First-principles data

Formula, Space group, Case, Functional, Remark, Result, measured
TiSTe, P2/m, "Se substituting for Te, 1 in 8", LDA, doubtful: it includes the strain energy of another functional's geometry, energy of substitution -0.62 eV, -
TlNbOF4, C2, "Zr substituting for Nb (Zr_{Nb}), 1 in 4", PET-OMat-S (machine-learned potential), -, energy of substitution -0.60 eV, -
(0 1 0)-oriented double perovskite LiLa2SbO6 surface, -, 5.7 Å film, PBEsol, -, surface energy γ 1.16 J m⁻², -
TiSn2TaSe8, C2/m, -, r2SCAN+SOC, -, electronic density of states near the Fermi level (within about 0.4 eV) 0.317 states/eV per atom, -
(1 1 0)-oriented BaSrPt surface, F-43m, 15.8 Å film, r2SCAN+SOC, -, calculated energy band gap 0.00 eV, -
ThIrSi3, I4mm, "(100) surface, 6.4 Å film", r2SCAN, -, work function φ 4.11 eV, -
(11-20)-oriented Ge2SeTe surface, R3m, 8.2 Å film, LDA, -, electron affinity (EA) 4.24 eV, -
LaAgMo2O8, I-4, -, PET-OMat-S (machine-learned potential), -, C44 18.06 GPa; VRH Poisson's ratio 0.356; polycrystalline P-wave velocity 4.285 km s⁻¹; vt (polycrystal) 2.027 km s⁻¹; θD from the mean sound velocity 279.0 K, -
TiMn3, P3m1, "neutral Mn-site vacancy (V_{Mn}) (site 1 of 5), 36-atom cell, Mn-rich", PET-OMat-S (machine-learned potential), -, formation energy E_f 2.96 eV, -
AuInTe2, I-42m, -, HSE06, -, V/N 35.5 Å3/atom, -
MgMoF6, C2/m, -, CHGNet 0.3.0+D3(BJ) (machine-learned potential), without LO-TO splitting, highest-frequency Γ mode without LO–TO splitting 507 cm^-1, -
Zr3Ir, Pm-3n, -, r2SCAN, -, ΔEf -0.48 eV/atom, -
(1 0 0)-oriented Sr3Cr2O8 surface, C2, 8.6 Å film, HSE06, -, largest local magnetic moment (spin contribution) 1.607 μ_B, -
NbV2Ru6Zn3, Immm, -, r2SCAN, -, electronic density of states near the Fermi level (within about 0.4 eV) 0.787 states/eV per atom; GH 90.87 GPa; Young's modulus (Voigt–Reuss–Hill average) 242.5 GPa; enthalpy of mixing ΔH_mix from the Fm-3m end members NbRu2Zn and VRu2Zn 5.215 meV/atom; VRH Poisson's ratio 0.335; polycrystalline P-wave velocity 6.016 km s⁻¹, -
W2SSe3, Pmm2, -, rVV10, -, calculated widest gap in the density of states around EF 0.847 eV; calculated ε(lowest unoccupied) − ε(highest occupied) 0.847 eV, -
Ir3CoSi2, Pmc2_1, -, HSE06, -, net magnetization 0.17 μB per atom, -
La6Mn2InGaS14, P3, -, TASK, not the ground state, largest local magnetic moment (spin contribution) 4.497 μ_B, -
K2LiBO3, P1, "P substituting for O (site 3 of 3), 1 in 18", WC, doubtful: it includes the strain energy of another functional's geometry, energy of substitution 6.02 eV, -
Fe3RuGa2, P1, -, r2SCAN, -, ΔEf -0.12 eV/atom, -
Zr3Ti2Zn, -, "(110) film, about 9 Å thick", vdW-DF3-opt1, -, work function φ 4.08 eV, -
VNbO4, Pmma, -, r2SCAN+D3(BJ), -, V/N 17.8 Å3/atom, -
(1 0 1)-oriented ScCuOS surface, P4/nmm, 13.2 Å film, HLE17, "doubtful: the cells may differ in a second way, such as a distortion that only some of them made, so their differences needn't come from the stated change", electron affinity (EA) 4.40 eV, -
SrAg2GaGe, I4mm, "Pb substituting for Ag (Pb_{Ag}), 1 in 10", r2SCAN, -, energy of substitution 0.08 eV, -
rock-salt CdS, Fm-3m, "Sb substituting for Cd, 6.25% Sb", HSE06, -, calculated widest gap in the density of states around EF 0.524 eV; calculated ε(lowest unoccupied) − ε(highest occupied) 0.000 eV, undoped CdS (phase not stated): band gap 2.4 eV (bulk macrocrystals)